| crystal | space group | method | remark | result |
|---|---|---|---|---|
| SnPb$_{5}$Si$_{4}$Ge$_{2}$ | Cm, #8 | SCAN | - | density of states within about 0.4 eV of the Fermi energy 0.090 states/eV per atom |
| Ca$_{2}$Zn$_{4}$AlGa$_{3}$ | C222, #21 | DFT-PBEsol | - | density of states within about 0.4 eV of the Fermi energy 0.345 states/eV per atom; highest phonon frequency at q = 0 for the cell used in the calculation 268.5 cm⁻¹; energy of mixing ΔE$_{mix}$ (reference states: CaZn$_{2}$Al$_{2}$ and CaZn$_{2}$Ga$_{2}$, both in space group I4/mmm) -1.445 meV/atom |
| L10 CdPt | - | DFT-HSE06 | - | density of states within about 0.4 eV of the Fermi energy 0.205 states/eV per atom; highest phonon frequency at q = 0 for the cell used in the calculation 167.5 cm⁻¹ |
| Ta$_{4}$W$_{4}$CuRu | Cmmm, #65 | r²SCAN+D3(BJ)-ATM | - | density of states within about 0.4 eV of the Fermi energy 0.572 states/eV per atom |
| Sc$_{4}$PAsBi$_{2}$ | P2/m, #10 | DFT-PBEsol | - | density of states within about 0.4 eV of the Fermi energy 0.399 states/eV per atom; Hill shear modulus 34.69 GPa; E$_{VRH}$ 90.95 GPa; highest phonon frequency at q = 0 for the cell used in the calculation 300.0 cm⁻¹; Poisson's ratio from the Hill-averaged bulk and shear moduli 0.311; speed of sound (longitudinal, polycrystalline) 4.390 km s⁻¹ |
| Ta$_{2}$NbSi | Ama2, #40 | DFT-r2SCAN | - | density of states within about 0.4 eV of the Fermi energy 0.917 states/eV per atom; highest phonon frequency at q = 0 for the cell used in the calculation 267.4 cm⁻¹ |
| Ta10CoIr | C2/m | DFT (LDA) | - | density of states within about 0.4 eV of the Fermi energy 0.782 states/eV per atom; DOS spin polarization near E$_{F}$ 1.24 %; maximum local spin moment 0.467 μ_B |
| CeMnGe | P4/nmm, #129 | SOGGA11 | - | density of states within about 0.4 eV of the Fermi energy 1.919 states/eV per atom |
| Ti$_{6}$Mn$_{3}$TlSn$_{2}$ | Cmmm, #65 | DFT-r2SCAN | - | density of states within about 0.4 eV of the Fermi energy 0.738 states/eV per atom |
| Ba$_{3}$Ti$_{2}$S$_{7}$ | I4/mmm, #139 | vdW-DF-cx | - | density of states within about 0.4 eV of the Fermi energy 0.265 states/eV per atom |
| La$_{5}$ScRh$_{2}$Zn$_{4}$ | I4mm, #107 | DFT-PBEsol | - | density of states within about 0.4 eV of the Fermi energy 0.889 states/eV per atom; highest phonon frequency at q = 0 for the cell used in the calculation 180.7 cm⁻¹ |
| Nb$_{2}$Ru$_{3}$ | I4/mmm, #139 | HSEsol+SOC | - | density of states within about 0.4 eV of the Fermi energy 0.416 states/eV per atom |
| Ti6Nb4CoPd | I4/mmm | LDA (VWN) | - | density of states within about 0.4 eV of the Fermi energy 1.256 states/eV per atom |
| Ag$_{2}$MnSbS$_{4}$ | I$\bar{4}$2m, #121 | DFT-PBEsol | - | density of states within about 0.4 eV of the Fermi energy 0.300 states/eV per atom; DOS spin polarization near E$_{F}$ 67.83 %; highest phonon frequency at q = 0 for the cell used in the calculation 314.6 cm⁻¹; maximum local spin moment 3.515 μ_B |
| YLuZnIn | I4/mmm | DFT-r2SCAN | - | density of states within about 0.4 eV of the Fermi energy 0.551 states/eV per atom; highest phonon frequency at q = 0 for the cell used in the calculation 174.8 cm⁻¹; energy of mixing ΔE$_{mix}$ (reference states: Y$_{2}$ZnIn and Lu$_{2}$ZnIn, both in space group P4/mmm) 1.420 meV/atom |
| ordered Zr$_{0.5}$Ti$_{0.5}$Cl$_{3}$ | Fm$\bar{3}$m, #225 | SOGGA | not the ground state | density of states within about 0.4 eV of the Fermi energy 0.478 states/eV per atom; DOS spin polarization near E$_{F}$ 61.23 %; maximum local spin moment 1.287 μ_B |